Computed values

scalar-relativistic r2SCAN predicts that a pair of neutral Mg and Re atoms in vacuum (lowest-energy state found, classical scattering from the repulsive branch, Re incident on Mg at rest, as a function of laboratory energy) (remark: not checked against measurements) has a nuclear stopping cross section (at 866 eV) of 676 eV Å², a nuclear stopping cross section (at 2598 eV) of 1210 eV Å², a nuclear stopping cross section (at 8661 eV) of 2050 eV Å² and a nuclear stopping cross section (at 25984 eV) of 3110 eV Å². DFT-r2SCAN gives a lattice vacancy paired with a lattice vacancy in elemental silicon (Si) (M$_{tot}$ = 1 μ_B at q = +1, M$_{tot}$ = 0 μ_B at q = 0) (remark: may be a broken-symmetry spin state; this method missed its lab check) a transition level above valence band (+1/0) of 0.04 eV and a transition level below conduction band (+1/0) of 0.73 eV.